formula	space group	method	result
Pr4Ga2O9	P21/c	DFT (r2SCAN)	⟨q_Bader⟩(Pr) 2.24 e; ⟨q_Bader⟩(Ga) 1.88 e; ⟨q_Bader⟩(O) -1.41 e
C18H20N4O6	P-1	r2SCAN+rVV10	⟨q_Bader⟩(C) 0.51 e; ⟨q_Bader⟩(H) 0.18 e; ⟨q_Bader⟩(O) -1.24 e; ⟨q_Bader⟩(N) -1.35 e
Li21Fe4O16	C2	r2SCAN+U	⟨q_Bader⟩(Li) 0.88 e; ⟨q_Bader⟩(Fe) 1.60 e; ⟨q_Bader⟩(O) -1.55 e
K3TlTh2Se6	C2/m	r2SCAN+rVV10	⟨q_Bader⟩(K) 0.81 e; ⟨q_Bader⟩(Tl) 0.50 e; ⟨q_Bader⟩(Th) 2.23 e; ⟨q_Bader⟩(Se) -1.23 e
RhPt3Zn	Cmcm	DFT (r2SCAN)	⟨q_Bader⟩(Rh) 0.07 e; ⟨q_Bader⟩(Pt) -0.27 e; ⟨q_Bader⟩(Zn) 0.73 e
ZrH2I6	C2/c	r2SCAN+rVV10	⟨q_Bader⟩(Zr) 2.00 e; ⟨q_Bader⟩(H) -0.02 e; ⟨q_Bader⟩(I) -0.33 e
LaMgGa	Pnma	DFT (r2SCAN)	⟨q_Bader⟩(La) 1.22 e; ⟨q_Bader⟩(Mg) 1.32 e; ⟨q_Bader⟩(Ga) -2.53 e
C26H24MnN6O2S2	P-1	r2SCAN+rVV10	⟨q_Bader⟩(N) -1.38 e; ⟨q_Bader⟩(H) 0.08 e; ⟨q_Bader⟩(Mn) 1.50 e; ⟨q_Bader⟩(C) 0.27 e; ⟨q_Bader⟩(O) -1.19 e; ⟨q_Bader⟩(S) 0.16 e
V6WCr5	Cmmm	DFT (r2SCAN)	⟨q_Bader⟩(V) 0.51 e; ⟨q_Bader⟩(W) -1.24 e; ⟨q_Bader⟩(Cr) -0.37 e
BaNd2CoO5	Immm	r2SCAN+U	⟨q_Bader⟩(Ba) 1.56 e; ⟨q_Bader⟩(Nd) 2.12 e; ⟨q_Bader⟩(Co) 1.31 e; ⟨q_Bader⟩(O) -1.42 e
La6PdGa3	Pnnm	DFT (r2SCAN)	⟨q_Bader⟩(La) 1.09 e; ⟨q_Bader⟩(Pd) -1.74 e; ⟨q_Bader⟩(Ga) -1.60 e
Sc6Ru5Zn	Immm	DFT (r2SCAN)	⟨q_Bader⟩(Sc) 1.48 e; ⟨q_Bader⟩(Ru) -1.60 e; ⟨q_Bader⟩(Zn) -0.87 e